gas-phase ion-pair dissociation e⁻ + GeHI3 → GeI3⁺ + H⁻ + e⁻ / r²SCAN-D4//ωB97X-D3(BJ) (remark: not checked against measurements) / thermochemical threshold energy at 0 K: 9.77 eV
monoclinic hafnium oxide (P21/c, #14), complex formed by a F-for-O substitution and a Mg-for-Hf substitution (FO–MgHf), charge-state-specific ground-state geometry / DD-r²SCAN (remark: not checked against measurements) / lowest principal value of the elastic dipole (positive if it expands the crystal) (charge -1, Fermi level at the valence band top): -4.2 eV / middle principal value of the elastic dipole (positive if it expands the crystal) (charge -1, Fermi level at the valence band top): 0.7 eV / highest principal value of the elastic dipole (positive if it expands the crystal) (charge -1, Fermi level at the valence band top): 4.0 eV
wurtzite GaN doped with Ti (18.8% of cation sites), charge-compensated by cation vacancies (6.25% of cation sites), zero stress, single Ga36Ti9N48 SQS, lowest-energy unconstrained switching path found, 48 f.u. reversed / HSE06 on r²SCAN+rVV10 geometries (remark: not checked against measurements) / switching barrier: 90.8 meV per formula unit
amorphous SiO2 with 4.1 OH per nm², tricarbonyl(trimethylenemethane)ruthenium adsorbed on a full inhibitor layer of butyl(dimethylamino)dimethylsilane (bound by SiMe2(nBu)(NMe2) + H* → SiC6H15* + C2H7N; 2.1 per nm²), 1.45 nm² cell / optB88-vdW//r²SCAN+rVV10 (remark: not checked against measurements; one patch of a glass that a learned potential made; the slab has a lower form) / molecular adsorption energy (negative if bound): -0.59 eV